According to r2SCAN+SOC, a (110) slab of tetragonal SrY4Rh5 (space group #123) (film 9.6 angstroms in thickness) has a work function of 3.40 eV.